Computed values

| crystal | system | method | remark | result |
|---|---|---|---|---|
| hydroxylated m-HfO2(-111) slab with 2.3 singly coordinated and 2.3 bridge-bonded OH groups per nm² of surface | F atom (bonded to C) of intact adsorbed CH2F2, adsorbed at an areal density of 0.76/nm² | HSE06 ΔSCF on r2SCAN+rVV10 geometries | not checked against measurements | core-level F 1s binding-energy shift (relative to F bonded to C in gaseous CH2F2) -0.60 eV |
| clean m-ZrO2(-111) | F atom (in C4F4; bonded to C, and to Zr of the surface) of reacted hexafluorobutadiene (split into C4F4 (on O and Zr) and 2 × F (on Zr)), adsorbed at an areal density of 0.75/nm² | PBEsol ΔSCF on r2SCAN+rVV10 geometries | not checked against measurements; other products may be lower | core-level F 1s binding-energy shift (relative to F bonded to C in gaseous C4F6, F-C 1.31 Å) -3.20 eV |